Calculations on InAl4P4As (space group I-4) with PET-OMAD-S+D3(BJ) (machine-learned potential) yield a formation energy of -0.41 eV/atom.

With r2SCAN+D4, we obtain for carbon disulfide (space group P4_2/mnm) a formation energy of 0.20 eV/atom.

With GGA-PBEsol, we obtain for wurtzite ZnSe (space group P63mc) (started as wurtzite) a formation energy of -0.67 eV/atom. Experiment gives ZnSe (zincblende, F-43m) a formation enthalpy of -163.2 kJ/mol (300 K).

With BEEF-vdW, we obtain for ordered TiTaTe0.25Se0.75 (space group I4mm) a formation energy of -0.64 eV/atom.

With rev-vdW-DF2, we obtain for WOI3 (space group C2/m) a formation energy of -0.96 eV/atom.

With SevenNet-0 (machine-learned potential), we obtain for WSTe (space group Cm) (remark: doubtful: it includes the strain energy of another functional's geometry) a formation energy of -0.47 eV/atom.

With DFT-LDA, we obtain for Ag2BaGeSSe3 (space group P1) (remark: doubtful: it includes the strain energy of another functional's geometry) a formation energy of -0.70 eV/atom.

With LAK, we obtain for Re2NbS4Se2 (space group P3m1) (remark: doubtful: it includes the strain energy of another functional's geometry) a formation energy of -0.49 eV/atom.